Compound  Space group  Method  Formation energy [eV per atom]
Ti<sub>8</sub>NiAg<sub>3</sub>  P4/mmm  r²SCAN  -0.10
Ag2SbTe2  Pm  r2SCAN+rVV10  0.04